{"formula": "rock-salt UN", "xc": "LAK", "remark": "in its own antiferromagnetic order", "net spin moment [Bohr magnetons per atom]": 0.00}
{"formula": "Fe3Si", "sg": "Fm-3m", "lab value": "saturation moment per atom 1.21 μB (D0_3 (AlFe3 type), 6.5 K)", "xc": "PBE", "net spin moment [Bohr magnetons per atom]": 1.25}
{"formula": "Ba2YCu3O7", "sg": "Pmmm", "xc": "r2SCAN+rVV10", "remark": "in its own antiferromagnetic order", "net spin moment [Bohr magnetons per atom]": 0.00}
{"formula": "GdRh2Si2", "sg": "I4/mmm", "xc": "BEEF-vdW", "remark": "in its own antiferromagnetic order", "net spin moment [Bohr magnetons per atom]": 0.00}
{"formula": "MgCr2O4", "sg": "Cmcm", "xc": "r2SCAN0", "remark": "in its own antiferromagnetic order", "net spin moment [Bohr magnetons per atom]": 0.00}
{"formula": "pyrite-type NiSe2", "sg": "Pa-3", "xc": "r2SCANh", "remark": "in its own antiferromagnetic order", "net spin moment [Bohr magnetons per atom]": 0.00}
{"formula": "alpha-MnS", "xc": "revTPSS", "remark": "in its own antiferromagnetic order", "net spin moment [Bohr magnetons per atom]": 0.00}
{"formula": "Rb2CuCl4", "sg": "Cmce", "xc": "LDA", "remark": "in its own antiferromagnetic order", "net spin moment [Bohr magnetons per atom]": 0.00}